First-principles data

Crystal & System & Theory & Remark & O K-edge XANES peak height (absolute cross section, peak 1 of 3) [Mb] & O K-edge absorption cross section at the 2nd of 3 peaks [Mb] & Photoabsorption cross-section σ at the 3rd of 3 O K-edge peaks [Mb] \\
\hline
InGaZnO4 (amorphous, quench rate = 3 K/ps) & O atom (of a hydroxyl; neighbours Ga at 1.87 Å (which has 4 O), Zn at 2.00 Å (4 O); H at 0.989 Å; 0.99 Å from the defect) at interstitial H (charge +1; as a hydroxyl; nearest metals Ga at 2.3 Å, Zn at 2.4 Å, Zn at 2.5 Å, Ga at 2.6 Å and Zn at 3.2 Å), 1 eV broadening, energy scale calibrated to ZnO's measured peak & r2SCAN with a full core hole & not checked against measurements; a learned potential made the glass & 1.17 & 1.21 & 0.42 \\